| crystal | space group | method | computed insulating-spin bandgap [eV] |
|---|---|---|---|
| YCu6O8Cl | Fm-3m | r2SCAN | 0.30 |
| Ra2FeThO6 | Fm-3m | r²SCAN+U | 2.70 |
| C24H30N8NiO12 | P-1 | r²SCAN+rVV10 | 1.62 |
| Cs2NaCrAs2 | Ibam | r²SCAN+rVV10 | 1.75 |
| Na6CdF12 | R-3 | r2SCAN | 6.53 |
| Ca5(AsO4)3(O2) | P63/m | r2SCAN | 4.10 |
| CuCr5S8 | F-43m | r2SCAN | 1.56 |
| Co2Fe3Sn(PO4)6 | P1 | r²SCAN+U | 2.98 |